Calculated properties

compound	symmetry	system	functional	remark	result
SnSiGeO6	P1	neutral H interstitial, 27-atom cell, from the pure elements	PBEsol+D3(BJ)	doubtful: it includes the strain energy of another functional's geometry	E_form 0.4 eV
Be₂CaGe₂ (1 0 0) surface	P4/nmm	film 8.1 angstroms in thickness	PW91	-	N(E) within ~0.2 eV of EF 0.254 states/eV per atom
Pb4S2SeTe	R3m	neutral S-on-Se antisite, under -2% of biaxial strain in the (0001) plane, 32-atom cell	B3LYP	-	calculated largest gap near EF 1.174 eV; calculated energy gap between occupied and unoccupied states 1.174 eV
NbSe2	-	neutral Se vacancy in a sheet, 36-atom cell, Se-rich	PET-OMAD-S (machine-learned potential)	-	E_form 2.5 eV
Ga3AlP2As2	Cm	(010) surface, 9.9 Å film	GGA-PBE	-	calculated direct band gap 1.200 eV
PtSeTe	P3m1	neutral Se-on-Te antisite, 27-atom cell, from the pure elements	GGA-PBEsol	doubtful	E_form 0.1 eV
PdTa₂Se₆	C2/m	atomically thin sheet, 1L	PBE+D3(BJ)	-	average nearest-neighbor distance ⟨dNN⟩ 2.535 Å; thickness between the outermost atoms 3.940 Å; lattice parameter a 3.362 Å; b lattice parameter 18.87 Å
MgZnF4	Cmmm	(100) surface, 10.1 Å film	GGA-PBEsol	doubtful: it includes the strain energy of another functional's geometry	E_surf 0.6 J m⁻²
Cd₆Te₃S₂Se	Cm	-	Stillinger-Weber (force field)	-	atomic volume 30 Å³ per atom
CsI	-	(001)-cut slab, approx. thickness 8 Å, Tl instead of the outermost Cs	GGA-PBE	-	electron affinity χ 2.8 eV
Nb₄Se₇Te	P3m1	tantalum dopant on a niobium site (TaNb) (site 4 of 4), 1 in every 12 substituted	GFN1-xTB (tight binding)	-	N(E) within ~0.4 eV of EF 1.059 states/eV per atom
Sn₈AuPt (1 0 0) surface	C222	film 6.4 angstroms in thickness	GGA-PBEsol	-	average nearest-neighbor distance ⟨dNN⟩ 2.777 Å; height difference between the highest and lowest nuclei in the film 4.409 Å; min. internuclear distance 2.709 Å
cubic perovskite CsCdF3	Pm-3m	-	r²SCAN	-	atomic volume 18 Å³ per atom
AlGa₂As₃	P1	neutral gallium vacancy (VGa) (site 4 of 4), cell size N_atoms = 24	r²SCAN	doubtful	M_tot per cell 0.477 μB; largest single-site spin moment (m_max) 0.086 μB
Al₅CuO₈	Pmna	-	rigid-ion Morse (force field)	-	K0 255 GPa
NiPd	R3̄m	-	GGA-PBE	-	lattice parameter a 2.698 Å; cell parameter along the c axis 12.70 Å